Simulation summary

| formula | space group | case | functional | remark | result |
|---|---|---|---|---|---|
| interstitial H in the subsurface of Al-terminated θ-CuAl2(001) | - | most favorable subsurface site in the 2.15–5 Å depth range for the most weakly adsorbed atom at a coverage of 9.6 H atoms per nm² (7 per supercell), the rest left on the surface | rev-vdW-DF2 | - | H height above the topmost atoms of the clean surface -4.63 Å; nearest H–Al separation 1.65 Å; distance from H to its nearest H neighbor in the adlayer 5.67 Å; Bader net atomic charge Q(H) -0.88 e |
| amorphous InGaZnO4 | - | Zn atom (bonded to 5 O; to 4 O without the defect; 3.03 Å from the defect) at interstitial H (charge -1; as H on metal; nearest metals Ga at 1.8 Å, In at 1.9 Å, Ga at 2.7 Å, Zn at 3.0 Å and In at 3.1 Å) | r²SCAN | such values missed their lab check; a learned potential made the glass; usually not the lowest form at this charge | QCC C_Q for Zn-67 -29.9 MHz; asymmetry ηQ of the quadrupole coupling tensor 0.27 |
| the gas-phase reaction AgCl(vtms) → AgCl + SiMe3(vinyl) | - | vtms: vinyltrimethylsilane | PBE0-D3(BJ) | - | shortest Ag-C bond to the ligand that leaves, measured in the reactant before dissociation 2.252 Å; maximum Ag-C distance to the leaving ligand in the reactant 2.255 Å; total Wiberg-Mayer bond index to the leaving ligand 0.49; sum of Bader atomic charges over the leaving ligand in the reactant 0.14 e; De (frozen fragment geometries) 142 kJ mol⁻¹ |
| SiMe2(NMe2)2 adsorbed on bare monoclinic HfO2(-111) | - | non-dissociative adsorption, θ = 0.76 nm⁻² | r2SCAN+rVV10 | not checked against measurements; at best metastable, as a reacted form is lower in r2SCAN+rVV10 | adsorption energy, negative when adsorption is favourable -1.84 eV |
| α-Al2O3 | R-3c | Sb on Al's site, charge -2, Sb relaxed off the site, no free-carrier scattering, 1e20 defects/cm³, averaged over directions | r2SCAN + T-matrix and Boltzmann transport | this method missed its lab check on dopants that give free carriers; the defect's scattering is probably a little low; may not be converged in the phonon mesh; the change in the bonds probably reaches beyond the atoms calculated | κph at 300 K for a 20 nm phonon-boundary scattering length 9.33 W m-1 K-1; κph at 300 K for a 100 nm phonon-boundary scattering length 13.5 W m-1 K-1; κph at 300 K for a 1000 nm phonon-boundary scattering length 19.1 W m-1 K-1 |
| CH2NH on Pt(111) | - | - | rev-vdW-DF2 | - | closest C(ads)–Pt(surf) contact 2.06 Å; closest N(ads)–Pt(surf) contact 2.08 Å; C–H bond length in the adsorbate 1.10 Å; C–N bond length in the adsorbate 1.45 Å; N–H bond length in the adsorbate 1.03 Å |
| Si(001)-(2×1):Cl surface (termination intact outside the sites involved) | - | band of the bend of SeH bonded to Si (one mode per cell) at the reacting site after the step H2Se(g) → SeH* + H* (at the two atoms of one dimer (bare Si and bare Si)), cell covering 2.4 square nanometres | GGA-PBEsol | not checked against measurements; the product may have lower forms | integrated IR absorption intensity per cell, polarised along the surface normal 0.0 km/mol |
| a free-standing (110) film of 6 cation layers cut from tetragonal (P42/nmc) Hf0.5Zr0.5O2 | - | indexed on a 3.6 × 3.6 × 5.2 Å cell, Hf and Zr in alternate planes, with 1 NH3 taken up on each face per 26 Å² cell | r2SCAN+rVV10 | not checked against measurements; it may have no barrier to the lower form; only metastable | mean surface M–(μ_2-OH) distance 2.12 Å; average Bader charge of surface OH bonded to 2 cations -0.67 e |
| CHNH2(a) → CNH2(a) + H(a) on the W(110) facet | - | - | r2SCAN+rVV10//rev-vdW-DF2 | the same calculation in rev-vdW-DF2 missed its lab check | activation energy from the adsorbed reactant 0.29 eV |
| w-GaN:Lu with Lu at 16.7% of cation sites | - | film orientation (0001), biaxial strain +1%, one Ga40Lu8N48 SQS, switching path: uniform, via layered hexagonal | GGA-PBEsol | the same calculation in r2SCAN+rVV10 missed its lab check; real films switch at far lower fields | intrinsic Ec from the steepest slope of the path (forward) 31.3 MV/cm; Ec (intrinsic, max. path slope, backward) 31.6 MV/cm |
| TiSi2 | Fddd, orthorhombic | migration of the Pt interstitial, c > b > a | PBEsol on r2SCAN geometries | not checked against measurements | barrier to long-range 3D migration 1.17 eV; highest saddle-point energy along the Pt diffusion path relative to bulk Pt 2.93 eV |
| SiGe (space group F-43m) doped with 8.7×10²⁰ cm⁻³ B occupying 3.7% of the Si sublattice | - | ordered alloy, neutral dopants in a periodic supercell, undoped r2SCAN lattice parameters, -43m site symmetry | r²SCAN | not checked against measurements | mean nearest-neighbour distance of boron 2.163 Å; displacement Δr of B relative to the host lattice site 0.00 Å; average distance from the original host atom to its nearest neighbors before substitution 2.402 Å |
| zincblende SiGe | - | substitutional P impurity at the Ge site next to an O interstitial, ordered alloy, q = +1 | r²SCAN | such values missed their lab check; one k-point can split like atoms by about 0.3 eV | Ge 2p initial-state CLS (binding-energy scale, perfect-crystal reference) of one atom at a distance of 3.2 Å from the defect centre 0.30 eV; Ge 2p core-electron binding energy shift ΔCEBE referenced to defect-free bulk (initial-state model, mean of 2 atoms at a distance of 3.4 Å from the defect centre) 0.17 eV; Ge 2p initial-state CLS (binding-energy scale, perfect-crystal reference) of one atom at a distance of 3.5 Å from the defect centre 0.39 eV; Ge 2p initial-state CLS (binding-energy scale, perfect-crystal reference) of one atom at a distance of 3.6 Å from the defect centre 0.39 eV; Ge 2p initial-state CLS (binding-energy scale, perfect-crystal reference) of one atom at a distance of 4.6 Å from the defect centre 0.30 eV; Ge 2p core-electron binding energy shift ΔCEBE referenced to defect-free bulk (initial-state model, mean of 2 atoms at a distance of 4.7 Å from the defect centre) 0.32 eV |
| WSi2 | I4/mmm, tetragonal | C11b crystal, one-dimensional strain along the normal to (001), laterally clamped | GGA-PBEsol | not checked against measurements; in r2SCAN an instability sets in before the peak | σ_ideal (uniaxial strain, first true-stress peak) 38.3 GPa; engineering tensile strain at peak stress 18 % |
| electron-induced loss of a singly charged hydrogen cation from gas-phase GeH2(PH3) leaving neutral GeH(PH3) and 2 free electrons | - | - | ωB97M-V//ωB97X-D3(BJ) | not checked against measurements | reaction threshold energy from thermochemistry at 0 K 16.37 eV |
| amorphous Ga2O3 (a-Ga2O3) | - | Ga atom (bonded to 5 O at 1.81 to 2.28 Å), quenched sample no. 3, free of defects | r2SCAN with semicore states | such values missed their lab check; a learned potential made the glass | ⁷¹Ga quadrupolar coupling constant C_Q -29.6 MHz |
| gaseous SiBrI3 | - | name: bromotriiodosilane | B2GP-PLYP-D3(BJ)//ωB97X-D3(BJ) | not checked against measurements | adiabatic ionization potential with rearrangement of the cation 9.14 eV; E(neutral) − E(anion) with both at the neutral equilibrium geometry 0.70 eV; adiabatic electron affinity 1.65 eV; E(neutral) − E(anion) at the anion's equilibrium geometry 2.65 eV |
| CH2CHCCH on Mo(321) | - | - | detailed balance with unit sticking on rev-vdW-DF2 | this method missed its lab check on binding energies | log₁₀ of the desorption rate coefficient in s⁻¹ at 200 °C -34.3; log₁₀ of the desorption rate coefficient in s⁻¹ at 300 °C -24.9; log₁₀ of the desorption rate coefficient in s⁻¹ at 400 °C -18.4 |
| polar Pca2₁ phase of HfO2 with 6.25 cat.% Si | - | (111) film, +1% biaxial strain, Hf30Si2O64 SQS cell, homogeneous polarization switching via the tetragonal phase | LDA | the same calculation in r2SCAN+rVV10 missed its lab check; the tetragonal structure is distorted; real films switch at far lower fields | intrinsic Ec from the steepest slope of the path (forward) 33.8 MV/cm; Ec (intrinsic, max. path slope, backward) 9.3 MV/cm |
| a-InGaZnO (In:Ga:Zn = 3:1:1) with one O atom replaced by N | - | O site, original bond lengths 1.83 Å (Ga), 2.07 Å (In), 2.20 Å (In) | DD-PBE0 | a learned potential made the glass; not checked against measurements, and a related check on crystals missed; one site in one model | (−/+) defect level below the bottom of the conduction band 0.74 eV; (−/+) defect level above the top of the valence band 2.23 eV |
| adsorption structure of HfI4 on dehydrated a-SiO2 bearing 1.4 free OH nm⁻² and strained, surface-exposed silicon atoms | - | non-dissociative adsorption, θ = 0.69 nm⁻² | ωB97M-V//r2SCAN+rVV10 | the same calculation in r2SCAN+rVV10 missed its lab check; one small patch, and a learned potential made the glass; the surface is metastable, as it has a lower form; at best metastable, as a reacted form is lower in r2SCAN+rVV10 | adsorption energy, negative when adsorption is favourable -1.33 eV |
| gaseous Zn(OH)⁺ | - | singlet, cation of: hydroxozinc | ωB97X-D3(BJ) | - | vibrational zero-point energy 0.334 eV |
| hexagonal La2O3 | P-3m1 | N on O's site next to a vacancy of O, charge +1, on the O site with 4 La at 2.37 to 2.45 Å and the O site with 6 La at 2.73 Å | r²SCAN | such values missed their lab check | O 1s core-electron binding energy shift ΔCEBE referenced to defect-free bulk (initial-state model, mean of 2 atoms at a distance of 3.0 Å from the defect centre) 0.19 eV; O 1s core-electron binding energy shift ΔCEBE referenced to defect-free bulk (initial-state model, mean of 2 atoms at a distance of 3.2 Å from the defect centre) 0.15 eV; O 1s core-electron binding energy shift ΔCEBE referenced to defect-free bulk (initial-state model, mean of 2 atoms at a distance of 3.3 Å from the defect centre) 0.06 eV; O 1s initial-state CLS (binding-energy scale, perfect-crystal reference) of one atom at a distance of 4.0 Å from the defect centre 0.20 eV; O 1s core-electron binding energy shift ΔCEBE referenced to defect-free bulk (initial-state model, mean of 2 atoms at a distance of 4.3 Å from the defect centre) 0.21 eV; O 1s initial-state CLS (binding-energy scale, perfect-crystal reference) of one atom at a distance of 5.6 Å from the defect centre 0.24 eV |
| clean (110) facet of Cu | - | reaction Hf(NMe2)4 → C8H23HfN4* + H* (by C-H scission; Hf(NMe2)4 = tetrakis(dimethylamido)hafnium) at a full inhibitor layer of butanethiol (bound by BuSH → C4H9S* + ½ H2; 5.6 per nm²), less one molecule per cell,, cell footprint 1.08 nm² | r2SCAN+rVV10 | not checked against measurements; the inhibitors move aside, over an unknown barrier | ETS relative to the separated reactants 1.16 eV; reaction barrier from the adsorbed state 1.96 eV |
| Cu3Al | Pmmn, orthorhombic | C interstitial, with b the longer of the a and b axes | RPBE | not checked against measurements | ΔEf relative to the most stable C site (Cu-rich limit set by E_f = 0 for a native defect) 0.00 eV; ΔEf relative to the most stable C site (Al-rich limit set by E_f = 0 for a native defect) 0.00 eV; formation energy above that of the most favorable C site, for chemical potentials at the middle of their allowed range 0.00 eV |
| NH3 on the GaN(0001) surface with three Cl atoms per four top-layer Ga | - | non-dissociative adsorption, θ = 0.95 nm⁻² | ωB97M-V//r2SCAN+rVV10 | not checked against measurements; distant slab atoms move, so it may depend on the cell's size; the slab has an unscreened polarization field; at best metastable, as a reacted form is lower in r2SCAN+rVV10 | adsorption energy, negative when adsorption is favourable -1.44 eV |
| TaCr2 | Fd-3m | r2SCAN structure | r2SCAN+SOC + Boltzmann transport with a constant relaxation time | the same calculation in r2SCAN missed its lab check on Hall coefficients for a constant mean free path | ordinary low-field Hall coefficient RH at 295 K (negative for electrons) 2.74 ×10⁻¹⁰ m³/C |
| reaction Rh(hfac)* → Rh* + hfac* on Rh(211) | - | hfac: hexafluoroacetylacetonate | r2SCAN+rVV10//rev-vdW-DF2 | this method puts whole depositions too far uphill; the slab's lower magnetic state isn't used | energy change of the surface reaction, each species adsorbed on its own -0.07 eV |
| non-crystalline HfF4 | - | ligand transfer F* + SiHCl(CH3)2 → Cl* + SiHF(CH3)2, which hands Cl to a top Hf atom (originally bonded to 6 F), simulation cell with a 1.39 nm² cross-section parallel to the surface | r2SCAN+rVV10 | one site of one small amorphous model | interatomic Cl-Hf distance in the activated complex (bond made by the reaction) 2.49 Å; interatomic Si-F distance in the activated complex (bond made by the reaction) 2.02 Å; r(Si-Cl) at the TS, bond broken 2.47 Å; r(F-Hf) at the TS, bond broken 2.02 Å; lower bound for the TS imaginary mode (magnitude) 165 cm^-1 |
| H12Si108 model of a-Si:H with 10% H | - | reaction Si-H + H2O → Si-OH + H2 of one molecule with one Si-H bond, at one 1.5 Å bond picked as typical, with the attacked Si bonded to 2 H and 2 Si, and the leaving H to 1 Si, in the product | r2SCAN+rVV10 | a learned potential made the glass | atoms-in-molecules (AIM) charge on the Si undergoing attack 1.57 e; partial charge (Bader) on the molecule's O -1.45 e |
| the gas-phase dissociative electron attachment e⁻ + InMe2Ph → InMePh + CH3⁻ | - | - | B2GP-PLYP-D3(BJ)//ωB97X-D3(BJ) | not checked against measurements | reaction threshold energy from thermochemistry at 0 K 2.72 eV |
| surface reaction TiCl4* + AlI2* → AlClI2* + TiCl3* on the Al-terminated γ-TiAl(110) surface | - | - | harmonic transition-state theory on RPBE//rev-vdW-DF2 | further bonds break past the saddle | log10 of the forward rate constant in s⁻¹ at 200 °C, per site at unit coverages 7.3; log10 of the forward rate constant in s⁻¹ at 300 °C, per site at unit coverages 8.4; log10 of the forward rate constant in s⁻¹ at 400 °C, per site at unit coverages 9.1 |